Calculated properties

Formula; Symmetry; Method; Result
CsCu2Cl3; No. 63; r2SCAN+rVV10; "density 4.15 g/cm³; atomisation energy per atom 3.37 eV per atom"
L12 LaPb3; No. 221; r2SCAN; "density 10.42 g/cm³; decomposition energy (negative if stable) -16 meV atom⁻¹; density of states at the Fermi level 0.66 per eV per atom"